Calculations on orthorhombic AlAsO$_4$ (Cmmm) (at 300 kelvin) with r2SCAN yield a cubic forces at classical thermal displacements percent of harmonic of 10, a four phonon percent of heat carrying phonons scattering of 3 and a tunnelling percent of conductivity of 1.

Calculations on monoclinic La$_2$CuSnO$_6$ (P2$_1$/m) (at 600 kelvin) with r2SCAN yield a cubic forces at classical thermal displacements percent of harmonic of 23, a four phonon percent of heat carrying phonons scattering of 11 and a tunnelling percent of conductivity of 43.

Calculations on alpha-Hg$_2$MoO$_4$ (at 600 kelvin) with r²SCAN+rVV10 yield a cubic forces at classical thermal displacements percent of harmonic of 22, a four phonon percent of heat carrying phonons scattering of 29 and a tunnelling percent of conductivity of 25.

With r²SCAN+U, we obtain for NaUO3 (Pnma) (at 300 K) a cubic forces at classical thermal displacements percent of harmonic of 15, a four phonon percent of heat carrying phonons scattering of 11 and a tunnelling percent of conductivity of 14.

With r²SCAN+rVV10, we obtain for trigonal TiP$_2$O$_6$F$_2$ (P$\bar{3}$) (at 300 kelvin) a cubic forces at classical thermal displacements percent of harmonic of 13, a four phonon percent of heat carrying phonons scattering of 22 and a tunnelling percent of conductivity of 9.

Calculations on cubic TiMnRhGe (F$\bar{4}$3m) (at 300 kelvin) with r2SCAN yield a cubic forces at classical thermal displacements percent of harmonic of 11, a four phonon percent of heat carrying phonons scattering of 7 and a tunnelling percent of conductivity of 0.00.

Calculations on tetragonal BaZn$_2$P$_2$ (I4/mmm) (at 300 kelvin) with r2SCAN yield a cubic forces at classical thermal displacements percent of harmonic of 23, a four phonon percent of heat carrying phonons scattering of 15 and a tunnelling percent of conductivity of 4.

Calculations on vuagnatite (CaAlSiO$_4$(OH)) (at 600 kelvin) with r2SCAN yield a cubic forces at classical thermal displacements percent of harmonic of 19, a four phonon percent of heat carrying phonons scattering of 8 and a tunnelling percent of conductivity of 23.